intermetallic CrAl$_{10}$ [Fd$\bar{3}$m] | r2SCAN | net magnetization: 0.10 μB per atom
Ca2Mn7P4 [Pmn21] | r2SCAN | net magnetization: 0.00 μB per atom
intermetallic TaFeIrAl [F$\bar{4}$3m] | r2SCAN | net magnetization: 0.00 μB per atom
CrSnVO$_6$ (chromium tin vanadium oxide) [P4$_2$nm] | r2SCAN+U | net magnetization: 0.00 μB per atom